Calculated properties

When S diffusing interstitially in tetragonal titanium aluminide (TiAl) [P4/mmm, #123] is calculated with RPBE on rescaled r2SCAN geometries (remark: not checked against measurements; run without spin, though r2SCAN would give the crystal moments), the activation barrier for 3D migration neglecting zero-point vibrational energy is 1.81 eV and the 3D diffusion barrier with r2SCAN zero-point correction is 1.78 eV.
We ran r²SCAN on B diffusing interstitially in cubic tungsten (W) [Im-3m, #229] (remark: this method missed its lab check on diffusivities) and found that its activation barrier for 3D migration neglecting zero-point vibrational energy is 1.72 eV and its zero-point-corrected energy barrier to three-dimensional migration is 1.68 eV.
We ran r²SCAN on O diffusing interstitially in hexagonal tungsten carbide (WC) [P-6m2, #187] (remark: not checked against measurements; a lower path may have been missed) and found that its activation barrier for 3D migration neglecting zero-point vibrational energy is 2.89 eV and its zero-point-corrected energy barrier to three-dimensional migration is 2.84 eV.
We ran RPBE on C diffusing interstitially in cubic nickel (Ni) [Fm-3m, #225] (FM) (remark: this method missed its lab check on diffusivities) and found that its activation barrier for 3D migration neglecting zero-point vibrational energy is 1.61 eV and its zero-point-corrected energy barrier to three-dimensional migration is 1.57 eV.
We ran r2SCAN+rVV10 on rescaled r2SCAN geometries on Ar diffusing interstitially in cubic rhodium metal (Rh) [Fm-3m, #225] (remark: not checked against measurements; the small cell strains the interstitial, raising its energy; the small cell strains the saddle, raising its energy) and found that its activation barrier for 3D migration neglecting zero-point vibrational energy is 0.65 eV and its 3D diffusion barrier with r2SCAN zero-point correction is 0.63 eV.
When Ar migration by the interstitial mechanism in NiAl [Pm-3m] is calculated with PBEsol on rescaled r2SCAN geometries (remark: not checked against measurements; the small cell strains the interstitial, raising its energy; the small cell strains the saddle, raising its energy), the activation barrier for 3D migration neglecting zero-point vibrational energy is 0.16 eV and the 3D diffusion barrier with r2SCAN zero-point correction is 0.14 eV.
We ran r²SCAN on C migration by the interstitial mechanism in Pt [Fm-3m] (remark: this method missed its lab check on diffusivities; run without spin, though r2SCAN would give the crystal moments) and found that its activation barrier for 3D migration neglecting zero-point vibrational energy is 1.16 eV and its zero-point-corrected energy barrier to three-dimensional migration is 1.12 eV.
We ran RPBE on rescaled r2SCAN geometries on N migration by the interstitial mechanism in TaC [Fm-3m] (remark: not checked against measurements) and found that its activation barrier for 3D migration neglecting zero-point vibrational energy is 1.04 eV and its 3D diffusion barrier with r2SCAN zero-point correction is 0.99 eV.
We ran r2SCAN+rVV10 on rescaled r2SCAN geometries on B diffusing interstitially in cubic copper (Cu) [Fm-3m, #225] (remark: the same calculation in r2SCAN missed its lab check on diffusivities) and found that its activation barrier for 3D migration neglecting zero-point vibrational energy is 0.98 eV and its 3D diffusion barrier with r2SCAN zero-point correction is 0.95 eV.
We ran r2SCAN+rVV10 on rescaled r2SCAN geometries on F diffusing interstitially in cubic titanium nitride (TiN) [Fm-3m, #225] (remark: not checked against measurements) and found that its activation barrier for 3D migration neglecting zero-point vibrational energy is 1.19 eV and its 3D diffusion barrier with r2SCAN zero-point correction is 1.16 eV.
When O diffusing interstitially in cubic molybdenum (Mo) [Im-3m, #229] is calculated with r²SCAN (remark: this method missed its lab check on diffusivities; in at least one functional the barrier is too small to resolve), the activation barrier for 3D migration neglecting zero-point vibrational energy is 0.02 eV and the zero-point-corrected energy barrier to three-dimensional migration is 0.05 eV.
We ran RPBE on rescaled r2SCAN geometries on N diffusing interstitially in cubic aluminum (Al) [Fm-3m, #225] (remark: the same calculation in r2SCAN missed its lab check on diffusivities) and found that its activation barrier for 3D migration neglecting zero-point vibrational energy is 0.94 eV and its 3D diffusion barrier with r2SCAN zero-point correction is 0.90 eV.
We ran RPBE on rescaled r2SCAN geometries on O diffusing interstitially in tetragonal copper dialuminide (CuAl2) [I4/mcm, #140] (remark: not checked against measurements) and found that its activation barrier for 3D migration neglecting zero-point vibrational energy is 1.70 eV and its 3D diffusion barrier with r2SCAN zero-point correction is 1.68 eV.
We ran PBEsol on rescaled r2SCAN geometries on H diffusing interstitially in cubic vanadium carbide (VC) [Fm-3m, #225] (remark: not checked against measurements; run without spin, though r2SCAN would give the crystal moments) and found that its activation barrier for 3D migration neglecting zero-point vibrational energy is 0.30 eV and its 3D diffusion barrier with r2SCAN zero-point correction is 0.20 eV.
We ran PBEsol on rescaled r2SCAN geometries on F diffusing interstitially in cubic trinickel silicide (Ni3Si) [Pm-3m, #221] (remark: not checked against measurements) and found that its activation barrier for 3D migration neglecting zero-point vibrational energy is 0.94 eV and its 3D diffusion barrier with r2SCAN zero-point correction is 0.91 eV.
We ran RPBE on rescaled r2SCAN geometries on O migration by the interstitial mechanism in Ni2Si [Pnma] (remark: not checked against measurements) and found that its activation barrier for 3D migration neglecting zero-point vibrational energy is 1.07 eV and its 3D diffusion barrier with r2SCAN zero-point correction is 1.07 eV.